Task: estimate the DD-PBE0 on HSE06 geometries result for B replacing Si in low quartz (silicon dioxide) (charge +1, spin 1, about C2 symmetry, nucleus: Si with 4 O at 1.60 to 1.66 Å, 3.55 Å from the atom with the most spin, mean of 2 alike) (remark: a lower, rearranged state exists; HSE06, which gave the structure, may spread the hole too far).
Answer: net unpaired spin inside the atomic Voronoi polyhedron 0.001 electrons